Simulation summary

When the reaction Si2H6(g) + H* → Si2H5* + H2(g) (exchange with a surface group; the molecule's Si atom gives one of its own H atoms to the leaving group, and takes the surface's) at a surface Ge atom next to Si on Si(001) surface with a 2×1 surface unit cell and H termination (lateral cell area of 2.36 nm²) is calculated with transition-state theory on rev-vdW-DF2//r2SCAN+rVV10 (remark: not checked against measurements), the log10 of the rate coefficient in s⁻¹ for crossing the barrier out of the adsorbed state at 800 °C is 4.5.

When the reaction GeH4(g) → GeH3* + H* (dissociative adsorption) at the two atoms of one dimer (bare Si and bare Si) on Br/Si(001)-(2×1), Br-covered everywhere but the reaction site (lateral cell area of 2.36 nm²) is calculated with transition-state theory on HSE06-D3(BJ)//r2SCAN+rVV10 with a ωB97M-V cluster correction (remark: r2SCAN+rVV10 missed its lab check on barriers), the log10 of the rate coefficient in s⁻¹ for crossing the barrier out of the adsorbed state at 800 °C is 10.8 and the log10 of the rate coefficient in s⁻¹ for crossing the barrier out of the adsorbed state at 1000 °C is 11.0.

When the reaction Hf-O-H* + Zr(NMe2)4 → Hf-O-Zr(NMe2)3* + HNMe2 (next cycle's ligand exchange; following O-H* + HfCl4 → O-HfCl3* + HCl and then O-HfCl3* + H2O → O-HfCl2(OH)* + HCl and then O-HfCl2(OH)* + H2O → O-HfCl(OH)2* + HCl and then O-HfCl(OH)2* + H2O → O-Hf(OH)3* + HCl; the grafted Hf is bonded to one O and one OH of the surface) on α-cristobalite SiO2(101) surface with a single-silanol density of 4.9 nm⁻² (lateral cell area of 1.63 nm²) is calculated with transition-state theory on r2SCAN+rVV10 (remark: this method missed its lab check on barriers; the products lie above the transition state), the log10 of the rate coefficient in s⁻¹ for crossing the barrier out of the adsorbed state at 100 °C is 10.9, the log10 of the rate coefficient in s⁻¹ for crossing the barrier out of the adsorbed state at 200 °C is 11.3, the log10 of the rate coefficient in s⁻¹ for crossing the barrier out of the adsorbed state at 300 °C is 11.5 and the log10 of the rate coefficient in s⁻¹ for crossing the barrier out of the adsorbed state at 400 °C is 11.7.